When the (110) facet of MgLa₂Al in Fm3̄m (slab thickness = 10.8 Å) is calculated with r²SCAN+SOC, the surface energy is 0.9 J/m2.

When the (311) facet of α-dilithium oxide (slab thickness = 18.0 Å) is calculated with DFT-HSE06, the electron affinity is 1.2 eV.

We ran DFT-r2SCAN on the (101) facet of LaYAu₄ in P4/mmm (slab thickness = 10.4 Å) and found that its mean distance to the nearest neighbour is 2.971 Å, its distance between the film's outermost nuclei is 9.025 Å and its shortest distance between two atoms is 2.884 Å.

We ran r²SCAN+SOC on Ga substituting for In in CsCl-type RhIn in Pm-3m (1 in 16) and found that its density of states within about 0.4 eV of the Fermi level is 0.483 states/eV per atom.

When a neutral vacancy on the nitrogen sublattice (VN) (site 4 of 4) in SiGe₃N₄O₂ in P1 (30-atom cell, chemical potentials of the pure elements) is calculated with DFT-HSE06 (remark: doubtful: it includes the strain energy of another functional's geometry), the formation energy is 4.1 eV.

When a (110) film of Sr₂MgZn (film thickness ~14 Å, plane indexed on the ordered lattice, Hg replacing the outermost Zn atoms) is calculated with vdW-DF3-opt1, the work function is 3.0 eV.

When a lanthanum substitutional on calcium (LaCa) in BaSrCa₂Pt in P2/m (1 of 12 replaced) is calculated with DFT-HSE06 (remark: doubtful: it includes the strain energy of another functional's geometry), the substitution energy is -0.2 eV.

When the (101) facet of LaAgF₄ in P4/mmm (slab thickness = 13.2 Å) is calculated with r²SCAN+D3(BJ), the calculated band gap is 3.3 eV.